Relaxed structures from a DFT study of the step N-H* + N-Hf(NH2)3* → (N)2Hf(NH2)2* + NH3 (earlier: HfCl4 binds at N-H and loses Cl as HCl, then NH3 replaces the grafted group's Cl with NH2, releasing HCl (three times)) on β-Si3N4(0001) with 6.0 NH2 and 6.0 NH per nm²

They can include metastable forms, forms that only their symmetry keeps from distorting, and reference structures, such as a clean host or a free molecule. Many lattices were held, and may come from another functional. Learned potentials proposed many of the starting structures, and made any amorphous part.

A slab (50 H, 1 Hf, 72 N and 45 Si atoms), relaxed in r2SCAN+rVV10 with the first 60 atoms held:
168
Lattice="13.1581 0 0 -6.5791 11.3953 0 0 0 21" pbc="T T F"
H 10.907 0.976 4.75
H 6.859 1.361 4.75
H 1.971 1.461 4.75
H 4.328 4.775 4.75
H 0.28 5.159 4.75
H 8.55 5.26 4.75
H -2.251 8.573 4.75
H 6.859 8.958 4.75
H 1.971 9.058 4.75
H 4.546 1.866 5.11
H -0.657 2.727 5.11
H 9.268 3.005 5.109
H -2.033 5.664 5.11
H 5.922 6.525 5.11
H 2.69 6.803 5.109
H 4.546 9.463 5.11
H -0.657 10.323 5.11
H -3.89 10.602 5.109
N 8.772 0 5.947
Si 10.487 0.212 5.947
Si 7.731 1.378 5.947
Si 1.52 2.207 5.947
N -0.203 2.392 5.947
N 4.609 2.426 5.947
N 8.752 2.779 5.947
N 2.193 3.798 5.947
Si 3.908 4.011 5.947
Si 1.152 5.177 5.947
Si 8.099 6.006 5.947
N -1.97 6.225 5.947
N 6.376 6.19 5.947
N 2.173 6.577 5.947
N -4.386 7.597 5.947
Si -2.672 7.809 5.947
Si 7.731 8.975 5.947
Si 1.52 9.804 5.947
N -0.203 9.989 5.947
N 4.609 10.023 5.947
N -4.406 10.375 5.947
N 4.386 0 7.399
N 10.985 1.02 7.399
N 1.97 1.372 7.399
N 6.782 1.406 7.399
Si 5.059 1.591 7.399
Si -1.152 2.42 7.399
Si 9.251 3.586 7.399
N -2.193 3.798 7.399
N 4.406 4.818 7.399
N 0.203 5.205 7.399
N 8.549 5.171 7.399
Si -1.52 5.39 7.399
Si 5.427 6.218 7.399
Si 2.672 7.384 7.399
N 4.386 7.597 7.399
N -2.173 8.617 7.399
N 1.97 8.969 7.399
N 6.782 9.003 7.399
Si 5.059 9.188 7.399
Si -1.152 10.017 7.399
Si -3.908 11.183 7.399
Si 10.489 0.206 8.85
N 4.613 2.412 8.85
N 8.766 2.789 8.841
Si 3.908 3.997 8.847
Si 8.083 6.005 8.846
N 6.357 6.183 8.844
N 2.18 6.59 8.844
Si -2.671 7.804 8.844
Si 7.733 8.978 8.842
Si 1.502 9.807 8.841
N 4.612 10.014 8.84
N -4.402 10.38 8.845
N 8.771 0.002 8.87
Si 7.736 1.389 8.857
Si 1.511 2.205 8.853
N -0.217 2.387 8.851
N 2.189 3.797 8.866
Si 1.159 5.188 8.85
N -1.958 6.22 8.851
N 8.77 7.593 8.862
N -0.222 9.981 8.866
N 10.988 1.008 10.306
N 1.975 1.379 10.308
N 6.798 1.408 10.316
Si 5.074 1.573 10.306
Si -1.153 2.408 10.319
Si 9.266 3.606 10.292
N 4.385 4.809 10.296
N 0.224 5.23 10.308
N 8.534 5.169 10.293
Si -1.492 5.403 10.318
Si 5.405 6.197 10.299
Si 2.664 7.402 10.303
N -2.215 8.625 10.3
N 1.986 8.985 10.285
N 6.77 8.963 10.276
Si 5.062 9.175 10.287
Si -3.902 11.186 10.303
N -2.174 3.811 10.406
N 4.38 7.59 10.404
Si -1.147 10.001 10.37
N -2.188 11.386 10.374
N -0.149 2.41 11.715
N 4.566 2.447 11.684
N 8.773 2.742 11.668
N 6.397 6.174 11.691
N -1.99 6.29 11.705
N 2.172 6.55 11.71
Si -2.738 7.81 11.714
Si 7.693 8.957 11.735
Si 1.485 9.836 11.705
N 4.571 10.064 11.669
N -4.461 10.334 11.682
Si 10.454 0.23 11.762
Si 7.727 1.397 11.787
Si 1.555 2.223 11.759
Si 3.907 4.012 11.761
Si 1.149 5.172 11.772
Si 8.095 5.983 11.751
N -0.199 9.931 11.782
N 8.75 0.004 11.892
N 2.203 3.812 11.876
N 8.721 7.58 11.862
H 2.964 6.435 12.347
H 9.52 2.704 12.36
H -0.478 3.131 12.363
H -2.296 5.658 12.443
H 6.056 6.846 12.378
H 4.375 9.432 12.436
H -4.629 11.016 12.439
H 4.917 1.993 12.526
H -2.974 9.626 12.952
H 1.778 7.995 13.131
N 10.868 1.097 13.185
N 1.95 1.298 13.185
N 6.824 1.533 13.234
N 4.333 4.893 13.186
N 0.173 5.073 13.192
N 8.673 5.191 13.174
N -2.413 8.786 13.156
N 6.723 8.924 13.174
N 1.775 9.011 13.234
H 8.423 4.221 13.308
H 5.31 5.099 13.342
H 11.82 1.37 13.372
H 6.193 9.763 13.374
H 2.918 1.299 13.49
H -0.231 5.954 13.522
H 6.623 2.466 13.566
H 2.552 9.308 13.809
H -2.885 8.341 13.94
Hf -0.448 9.626 13.935
H 7.06 0.899 14.006
H 10.307 0.958 14.012
H 1.349 1.486 13.978
H 3.872 4.576 14.029
H 0.704 4.672 13.958
H 8.571 5.721 14.03
H 7.243 8.639 13.994
N -0.438 7.705 14.77
H -2.913 10.758 14.779
N -1.907 10.876 14.775
H -1.263 7.232 15.122
N 0.772 10.742 15.256
H 4.888 0.272 15.369
H 0.319 7.471 15.405
H 1.773 10.655 15.378
H 0.407 11.178 16.095

A slab (50 H, 1 Hf, 72 N and 45 Si atoms), relaxed in rev-vdW-DF2 with the first 60 atoms held:
168
Lattice="13.1581 0 0 -6.5791 11.3953 0 0 0 21" pbc="T T F"
H 10.907 0.976 4.75
H 6.859 1.361 4.75
H 1.971 1.461 4.75
H 4.328 4.775 4.75
H 0.28 5.159 4.75
H 8.55 5.26 4.75
H -2.251 8.573 4.75
H 6.859 8.958 4.75
H 1.971 9.058 4.75
H 4.546 1.866 5.11
H -0.657 2.727 5.11
H 9.268 3.005 5.109
H -2.033 5.664 5.11
H 5.922 6.525 5.11
H 2.69 6.803 5.109
H 4.546 9.463 5.11
H -0.657 10.323 5.11
H -3.89 10.602 5.109
N 8.772 0 5.947
Si 10.487 0.212 5.947
Si 7.731 1.378 5.947
Si 1.52 2.207 5.947
N -0.203 2.392 5.947
N 4.609 2.426 5.947
N 8.752 2.779 5.947
N 2.193 3.798 5.947
Si 3.908 4.011 5.947
Si 1.152 5.177 5.947
Si 8.099 6.006 5.947
N -1.97 6.225 5.947
N 6.376 6.19 5.947
N 2.173 6.577 5.947
N -4.386 7.597 5.947
Si -2.672 7.809 5.947
Si 7.731 8.975 5.947
Si 1.52 9.804 5.947
N -0.203 9.989 5.947
N 4.609 10.023 5.947
N -4.406 10.375 5.947
N 4.386 0 7.399
N 10.985 1.02 7.399
N 1.97 1.372 7.399
N 6.782 1.406 7.399
Si 5.059 1.591 7.399
Si -1.152 2.42 7.399
Si 9.251 3.586 7.399
N -2.193 3.798 7.399
N 4.406 4.818 7.399
N 0.203 5.205 7.399
N 8.549 5.171 7.399
Si -1.52 5.39 7.399
Si 5.427 6.218 7.399
Si 2.672 7.384 7.399
N 4.386 7.597 7.399
N -2.173 8.617 7.399
N 1.97 8.969 7.399
N 6.782 9.003 7.399
Si 5.059 9.188 7.399
Si -1.152 10.017 7.399
Si -3.908 11.183 7.399
N 8.77 0.002 8.89
Si 10.491 0.213 8.866
Si 7.727 1.388 8.874
Si 1.516 2.199 8.869
N -0.215 2.387 8.863
N 4.611 2.412 8.862
N 8.768 2.786 8.854
N 2.189 3.797 8.884
Si 3.911 4.005 8.863
Si 1.153 5.187 8.866
Si 8.087 6 8.862
N -1.959 6.219 8.863
N 6.358 6.184 8.857
N 2.18 6.59 8.857
N 8.771 7.592 8.882
Si -2.668 7.811 8.86
Si 7.726 8.976 8.858
Si 1.505 9.802 8.857
N -0.223 9.981 8.881
N 4.609 10.014 8.851
N -4.403 10.379 8.857
N 10.995 1.006 10.336
N 1.975 1.376 10.336
N 6.793 1.413 10.347
Si 5.062 1.579 10.333
Si -1.141 2.41 10.345
Si 9.267 3.596 10.317
N 4.388 4.811 10.325
N 0.223 5.236 10.336
N 8.53 5.163 10.322
Si -1.498 5.41 10.343
Si 5.415 6.2 10.325
Si 2.662 7.393 10.33
N -2.211 8.625 10.329
N 1.983 8.983 10.315
N 6.767 8.965 10.304
Si 5.055 9.182 10.311
Si -3.904 11.176 10.328
N -2.171 3.81 10.429
N 4.38 7.591 10.429
Si -1.138 10.003 10.4
N -2.189 11.383 10.392
N 4.554 2.435 11.733
N 8.784 2.743 11.716
N 6.393 6.176 11.739
Si 1.487 9.83 11.75
N 4.569 10.059 11.715
N -4.457 10.335 11.729
Si 10.458 0.237 11.804
Si 7.719 1.401 11.83
Si 1.564 2.219 11.802
N -0.149 2.413 11.762
Si 3.915 4.016 11.805
Si 1.14 5.175 11.816
Si 8.098 5.973 11.795
N -1.988 6.285 11.75
N 2.178 6.555 11.76
Si -2.734 7.816 11.758
Si 7.683 8.958 11.779
N -0.206 9.933 11.837
N 8.749 0.006 11.942
N 2.204 3.816 11.92
N 8.72 7.579 11.908
H 9.559 2.673 12.391
H -0.474 3.157 12.402
H 2.989 6.417 12.387
H 6.059 6.878 12.415
H -2.319 5.643 12.484
H 4.337 9.407 12.468
H -4.624 11.035 12.486
H 5.008 2.019 12.564
H -2.986 9.644 12.996
N 10.871 1.126 13.232
N 1.961 1.286 13.239
N 4.334 4.914 13.237
N 0.156 5.06 13.244
N 8.698 5.183 13.226
H 1.792 7.966 13.156
N -2.418 8.799 13.212
N 6.703 8.909 13.226
N 6.797 1.568 13.284
H 8.477 4.196 13.349
N 1.777 8.991 13.287
H 11.835 1.405 13.402
H 5.318 5.135 13.388
H 6.156 9.748 13.426
H 2.937 1.314 13.552
H 6.721 2.521 13.643
H -0.257 5.944 13.588
H 2.565 9.283 13.868
H 7.022 0.905 14.049
H 1.341 1.461 14.032
H 0.7 4.653 14.011
H -2.909 8.343 13.991
Hf -0.442 9.611 14.004
H 10.331 0.947 14.077
H 3.88 4.579 14.089
H 8.579 5.71 14.092
H 7.235 8.629 14.054
N -0.443 7.679 14.84
H -2.91 10.742 14.869
N -1.894 10.848 14.886
H -1.279 7.246 15.24
N 0.79 10.758 15.298
H 1.806 10.694 15.391
H 4.9 0.242 15.499
H 0.334 7.432 15.461
H 0.439 11.204 16.149

A slab (47 H, 1 Hf, 71 N and 45 Si atoms), relaxed in r2SCAN+rVV10 with the first 60 atoms held:
164
Lattice="13.1581 0 0 -6.5791 11.3953 0 0 0 22" pbc="T T F"
H 10.907 0.976 4.75
H 6.859 1.361 4.75
H 1.971 1.461 4.75
H 4.328 4.775 4.75
H 0.28 5.159 4.75
H 8.55 5.26 4.75
H -2.251 8.573 4.75
H 6.859 8.958 4.75
H 1.971 9.058 4.75
H 4.546 1.866 5.11
H -0.657 2.727 5.11
H 9.268 3.005 5.109
H -2.033 5.664 5.11
H 5.922 6.525 5.11
H 2.69 6.803 5.109
H 4.546 9.463 5.11
H -0.657 10.323 5.11
H -3.89 10.602 5.109
N 8.772 0 5.947
Si 10.487 0.212 5.947
Si 7.731 1.378 5.947
Si 1.52 2.207 5.947
N -0.203 2.392 5.947
N 4.609 2.426 5.947
N 8.752 2.779 5.947
N 2.193 3.798 5.947
Si 3.908 4.011 5.947
Si 1.152 5.177 5.947
Si 8.099 6.006 5.947
N -1.97 6.225 5.947
N 6.376 6.19 5.947
N 2.173 6.577 5.947
N -4.386 7.597 5.947
Si -2.672 7.809 5.947
Si 7.731 8.975 5.947
Si 1.52 9.804 5.947
N -0.203 9.989 5.947
N 4.609 10.023 5.947
N -4.406 10.375 5.947
N 4.386 0 7.399
N 10.985 1.02 7.399
N 1.97 1.372 7.399
N 6.782 1.406 7.399
Si 5.059 1.591 7.399
Si -1.152 2.42 7.399
Si 9.251 3.586 7.399
N -2.193 3.798 7.399
N 4.406 4.818 7.399
N 0.203 5.205 7.399
N 8.549 5.171 7.399
Si -1.52 5.39 7.399
Si 5.427 6.218 7.399
Si 2.672 7.384 7.399
N 4.386 7.597 7.399
N -2.173 8.617 7.399
N 1.97 8.969 7.399
N 6.782 9.003 7.399
Si 5.059 9.188 7.399
Si -1.152 10.017 7.399
Si -3.908 11.183 7.399
Si 10.496 0.198 8.85
Si 7.738 1.388 8.846
N -0.222 2.401 8.842
N 4.622 2.419 8.846
N -1.959 6.213 8.848
N 6.364 6.184 8.845
N 2.189 6.584 8.845
Si 7.744 8.983 8.849
Si 1.507 9.806 8.838
N -0.215 9.998 8.834
N -4.41 10.395 8.844
N 8.774 0.001 8.875
Si 1.504 2.213 8.853
N 8.753 2.794 8.85
N 2.195 3.802 8.874
Si 3.914 4.002 8.853
Si 1.157 5.187 8.853
Si 8.091 6.007 8.854
N -4.38 7.595 8.88
Si -2.657 7.802 8.864
N 4.625 10.007 8.851
N 10.993 1.002 10.301
N 1.939 1.395 10.313
N 6.789 1.401 10.304
Si 5.067 1.582 10.301
Si -1.175 2.421 10.297
Si 9.23 3.6 10.319
N 4.424 4.786 10.317
N 0.217 5.219 10.308
N 8.531 5.176 10.312
Si -1.507 5.395 10.318
Si 5.435 6.191 10.315
Si 2.684 7.389 10.301
N -2.163 8.615 10.311
N 2.001 8.972 10.276
N 6.81 8.995 10.308
Si 5.094 9.166 10.3
Si -1.165 10.027 10.298
Si -3.931 11.216 10.301
N 4.364 0.012 10.372
N 10.947 3.804 10.406
N 4.402 7.581 10.407
N -0.158 10.072 11.634
Si 7.738 1.303 11.74
N -0.189 2.436 11.68
N 4.583 2.434 11.713
N 8.718 2.707 11.705
N 6.445 6.216 11.696
N -2 6.272 11.696
N 2.168 6.545 11.7
Si 1.497 9.821 11.683
N 4.606 10.046 11.685
N -4.418 10.337 11.682
Si 10.51 0.217 11.763
Si 1.496 2.224 11.789
Si 3.899 4.011 11.777
Si 1.147 5.164 11.774
Si 8.146 6.022 11.777
Si -2.629 7.865 11.811
Si 7.748 8.955 11.769
N 2.199 3.799 11.908
N -4.353 7.606 11.944
N 2.233 11.366 11.891
H 4.249 1.773 12.413
H 9.486 2.662 12.378
H -0.536 3.099 12.372
H -2.388 5.641 12.396
H 2.927 6.479 12.38
H 6.083 6.872 12.386
H -3.713 10.391 12.415
H 4.426 9.423 12.463
N 6.788 1.133 13.237
N 10.917 1.099 13.188
N 4.335 4.916 13.183
N 0.165 5.087 13.185
N 8.703 5.18 13.179
N -2.097 8.728 13.209
N 6.759 8.91 13.2
H 1.354 0.486 13.257
N 1.754 1.419 13.28
H 11.881 1.359 13.349
H 6.051 1.832 13.304
H 8.372 4.238 13.33
H 5.317 5.101 13.335
H 1.434 8.065 13.25
N 1.575 9.073 13.265
H -0.469 5.845 13.394
H 6.234 9.748 13.413
H 2.705 1.297 13.622
Hf -0.72 10.223 13.656
H 2.343 9.297 13.885
H 10.461 0.796 14.038
H 7.412 1.268 14.032
H 3.875 4.612 14.032
H 0.613 4.716 14.011
H 8.702 5.72 14.033
H -2.648 8.417 14.009
H 7.277 8.609 14.016
N 4.327 0.102 14.325
H -3.106 11.086 14.688
H 4.55 0.884 14.936
N 0.054 9.903 15.548
H 0.858 9.365 15.839
H -0.46 10.174 16.378

A slab (47 H, 1 Hf, 71 N and 45 Si atoms), relaxed in rev-vdW-DF2 with the first 60 atoms held:
164
Lattice="13.1581 0 0 -6.5791 11.3953 0 0 0 22" pbc="T T F"
H 10.907 0.976 4.75
H 6.859 1.361 4.75
H 1.971 1.461 4.75
H 4.328 4.775 4.75
H 0.28 5.159 4.75
H 8.55 5.26 4.75
H -2.251 8.573 4.75
H 6.859 8.958 4.75
H 1.971 9.058 4.75
H 4.546 1.866 5.11
H -0.657 2.727 5.11
H 9.268 3.005 5.109
H -2.033 5.664 5.11
H 5.922 6.525 5.11
H 2.69 6.803 5.109
H 4.546 9.463 5.11
H -0.657 10.323 5.11
H -3.89 10.602 5.109
N 8.772 0 5.947
Si 10.487 0.212 5.947
Si 7.731 1.378 5.947
Si 1.52 2.207 5.947
N -0.203 2.392 5.947
N 4.609 2.426 5.947
N 8.752 2.779 5.947
N 2.193 3.798 5.947
Si 3.908 4.011 5.947
Si 1.152 5.177 5.947
Si 8.099 6.006 5.947
N -1.97 6.225 5.947
N 6.376 6.19 5.947
N 2.173 6.577 5.947
N -4.386 7.597 5.947
Si -2.672 7.809 5.947
Si 7.731 8.975 5.947
Si 1.52 9.804 5.947
N -0.203 9.989 5.947
N 4.609 10.023 5.947
N -4.406 10.375 5.947
N 4.386 0 7.399
N 10.985 1.02 7.399
N 1.97 1.372 7.399
N 6.782 1.406 7.399
Si 5.059 1.591 7.399
Si -1.152 2.42 7.399
Si 9.251 3.586 7.399
N -2.193 3.798 7.399
N 4.406 4.818 7.399
N 0.203 5.205 7.399
N 8.549 5.171 7.399
Si -1.52 5.39 7.399
Si 5.427 6.218 7.399
Si 2.672 7.384 7.399
N 4.386 7.597 7.399
N -2.173 8.617 7.399
N 1.97 8.969 7.399
N 6.782 9.003 7.399
Si 5.059 9.188 7.399
Si -1.152 10.017 7.399
Si -3.908 11.183 7.399
N -0.215 10 8.848
N 8.775 0 8.894
Si 10.499 0.204 8.866
Si 7.731 1.386 8.862
Si 1.509 2.208 8.87
N -0.222 2.403 8.854
N 4.621 2.419 8.859
N 8.754 2.792 8.862
N 2.195 3.802 8.892
Si 3.916 4.008 8.87
Si 1.15 5.186 8.869
Si 8.095 6.001 8.87
N -1.959 6.213 8.86
N 6.364 6.186 8.858
N 2.191 6.581 8.857
N -4.378 7.595 8.898
Si -2.653 7.809 8.88
Si 7.738 8.981 8.865
Si 1.51 9.8 8.854
N 4.623 10.007 8.863
N -4.409 10.394 8.856
N 11 0.999 10.331
N 1.932 1.391 10.343
N 6.788 1.407 10.332
Si 5.06 1.59 10.327
Si -1.166 2.425 10.322
Si 9.228 3.59 10.343
N 4.429 4.783 10.347
N 0.216 5.224 10.338
N 8.525 5.171 10.342
Si -1.513 5.401 10.343
Si 5.444 6.192 10.342
Si 2.682 7.379 10.328
N -2.158 8.615 10.342
N 1.999 8.967 10.303
N 6.809 8.999 10.336
Si 5.087 9.171 10.325
Si -1.157 10.032 10.327
Si -3.936 11.208 10.328
N 4.362 0.013 10.396
N 10.947 3.805 10.428
N 4.403 7.58 10.433
N -0.196 2.443 11.726
N 6.44 6.218 11.745
N -2.001 6.265 11.743
Si 1.501 9.813 11.726
N 4.607 10.04 11.731
N -0.161 10.082 11.684
N -4.414 10.338 11.729
Si 10.517 0.223 11.809
Si 7.731 1.302 11.783
Si 1.496 2.214 11.836
N 4.587 2.429 11.762
N 8.727 2.706 11.75
Si 3.904 4.016 11.823
Si 1.138 5.165 11.82
Si 8.149 6.013 11.821
N 2.172 6.548 11.75
Si 7.739 8.955 11.812
Si -2.624 7.87 11.855
N 2.236 11.364 11.941
N 2.199 3.797 11.959
N -4.353 7.605 11.993
H 9.515 2.641 12.414
H -0.536 3.136 12.409
H -2.42 5.625 12.433
H 2.952 6.463 12.422
H 6.083 6.905 12.425
H 4.233 1.755 12.455
H 4.396 9.398 12.499
H -3.683 10.371 12.453
N 10.918 1.122 13.241
N 4.334 4.938 13.236
N 0.144 5.074 13.237
N 8.724 5.167 13.229
H 1.348 0.459 13.304
N 6.78 1.141 13.296
N 1.748 1.402 13.338
H 6.035 1.847 13.35
H 1.445 8.039 13.293
N -2.096 8.739 13.266
N 6.74 8.896 13.253
N 1.575 9.059 13.318
H 11.889 1.395 13.397
H 8.407 4.208 13.37
H 5.324 5.139 13.383
H -0.505 5.834 13.44
H 6.201 9.736 13.467
H 2.706 1.28 13.688
Hf -0.709 10.231 13.722
H 2.354 9.287 13.94
H 10.466 0.803 14.099
H 7.414 1.295 14.092
H 3.878 4.62 14.093
H 0.607 4.716 14.073
H 8.703 5.709 14.094
H -2.652 8.411 14.069
H 7.272 8.6 14.074
N 4.332 0.106 14.415
H -3.105 11.081 14.786
H 4.558 0.894 15.031
N 0.075 9.9 15.618
H 0.889 9.358 15.904
H -0.436 10.174 16.46

A slab (47 H, 1 Hf, 71 N and 45 Si atoms), relaxed in PBEsol with the first 60 atoms held:
164
Lattice="13.1581 0 0 -6.5791 11.3953 0 0 0 22" pbc="T T F"
H 10.907 0.976 4.75
H 6.859 1.361 4.75
H 1.971 1.461 4.75
H 4.328 4.775 4.75
H 0.28 5.159 4.75
H 8.55 5.26 4.75
H -2.251 8.573 4.75
H 6.859 8.958 4.75
H 1.971 9.058 4.75
H 4.546 1.866 5.11
H -0.657 2.727 5.11
H 9.268 3.005 5.109
H -2.033 5.664 5.11
H 5.922 6.525 5.11
H 2.69 6.803 5.109
H 4.546 9.463 5.11
H -0.657 10.323 5.11
H -3.89 10.602 5.109
N 8.772 0 5.947
Si 10.487 0.212 5.947
Si 7.731 1.378 5.947
Si 1.52 2.207 5.947
N -0.203 2.392 5.947
N 4.609 2.426 5.947
N 8.752 2.779 5.947
N 2.193 3.798 5.947
Si 3.908 4.011 5.947
Si 1.152 5.177 5.947
Si 8.099 6.006 5.947
N -1.97 6.225 5.947
N 6.376 6.19 5.947
N 2.173 6.577 5.947
N -4.386 7.597 5.947
Si -2.672 7.809 5.947
Si 7.731 8.975 5.947
Si 1.52 9.804 5.947
N -0.203 9.989 5.947
N 4.609 10.023 5.947
N -4.406 10.375 5.947
N 4.386 0 7.399
N 10.985 1.02 7.399
N 1.97 1.372 7.399
N 6.782 1.406 7.399
Si 5.059 1.591 7.399
Si -1.152 2.42 7.399
Si 9.251 3.586 7.399
N -2.193 3.798 7.399
N 4.406 4.818 7.399
N 0.203 5.205 7.399
N 8.549 5.171 7.399
Si -1.52 5.39 7.399
Si 5.427 6.218 7.399
Si 2.672 7.384 7.399
N 4.386 7.597 7.399
N -2.173 8.617 7.399
N 1.97 8.969 7.399
N 6.782 9.003 7.399
Si 5.059 9.188 7.399
Si -1.152 10.017 7.399
Si -3.908 11.183 7.399
N -0.219 2.406 8.848
Si 1.513 9.801 8.85
N -0.211 10.003 8.84
N -4.409 10.391 8.849
N 8.776 0 8.895
Si 10.499 0.205 8.86
Si 7.732 1.385 8.856
Si 1.51 2.209 8.864
N 4.618 2.421 8.852
N 8.756 2.788 8.856
N 2.195 3.803 8.892
Si 3.915 4.01 8.864
Si 1.15 5.185 8.863
Si 8.095 6 8.864
N -1.962 6.213 8.855
N 6.366 6.188 8.852
N 2.192 6.579 8.852
N -4.38 7.594 8.896
Si -2.656 7.808 8.873
Si 7.739 8.98 8.857
N 4.62 10.008 8.856
N 11.012 1 10.318
N 1.932 1.386 10.33
N 6.782 1.41 10.319
Si 5.056 1.59 10.316
Si -1.159 2.43 10.317
Si 9.232 3.582 10.336
N 4.437 4.786 10.334
N 0.211 5.229 10.325
N 8.524 5.161 10.328
Si -1.518 5.403 10.337
Si 5.447 6.198 10.334
Si 2.682 7.372 10.323
N -2.156 8.619 10.325
N 1.998 8.96 10.294
N 6.803 9.006 10.32
Si 5.082 9.171 10.312
Si -1.159 10.038 10.309
Si -3.935 11.205 10.317
N 4.36 0.015 10.386
N 10.949 3.805 10.424
N 4.401 7.581 10.428
N -0.186 2.457 11.718
N 8.742 2.684 11.738
N 6.447 6.24 11.734
N -2.015 6.268 11.735
N 2.179 6.538 11.743
Si 1.497 9.812 11.709
N 4.592 10.035 11.72
N -0.159 10.092 11.657
N -4.407 10.327 11.714
Si 10.511 0.224 11.785
Si 7.728 1.29 11.763
Si 1.506 2.211 11.82
N 4.576 2.428 11.75
Si 3.901 4.019 11.802
Si 1.14 5.157 11.797
Si 8.155 6.018 11.796
Si -2.627 7.88 11.832
Si 7.739 8.949 11.786
N 2.235 11.357 11.933
N 2.201 3.795 11.952
N -4.351 7.608 11.979
H 4.167 1.748 12.411
H 9.563 2.548 12.362
H -0.479 3.215 12.363
H -2.527 5.636 12.38
H 2.985 6.396 12.384
H 6.14 6.999 12.37
H 4.257 9.374 12.428
H -3.639 10.3 12.406
H 1.425 0.405 13.189
N 6.745 1.139 13.245
N 10.925 1.16 13.177
H 11.895 1.485 13.242
H 5.963 1.814 13.213
H 8.512 4.148 13.199
N 4.344 4.977 13.175
N 0.108 5.054 13.177
N 8.757 5.142 13.163
H 5.329 5.256 13.222
H 1.449 8.018 13.225
N -2.107 8.777 13.223
N 6.71 8.872 13.193
N 1.777 1.366 13.292
H -0.61 5.774 13.284
N 1.557 9.043 13.288
H 6.085 9.671 13.322
H 2.741 1.252 13.646
Hf -0.712 10.254 13.681
H 2.324 9.27 13.924
H -2.649 8.443 14.032
H 7.226 8.663 14.049
H 10.553 0.837 14.071
H 7.329 1.365 14.061
H 3.978 4.652 14.07
H 0.551 4.78 14.054
H 8.674 5.607 14.067
N 4.338 0.127 14.375
H -3.095 11.102 14.756
H 4.577 0.91 14.993
N 0.063 9.915 15.564
H 0.864 9.353 15.85
H -0.446 10.201 16.404
